DFT results

When Ga₂Ge₂TeS (space group P2/m) is calculated with LDA (remark: doubtful: it includes the strain energy of another functional's geometry), the enthalpy of mixing ΔH_mix from the R3̄m end members GaGeTe and GaGeS is 1.578 meV/atom. We ran HSE06+D3(BJ) on Ga4Ge4TeS3 (space group Pm) (remark: doubtful: it includes the strain energy of another functional's geometry) and found that its enthalpy of mixing ΔH_mix from the R3̄m end members GaGeTe and GaGeS is 10.30 meV/atom.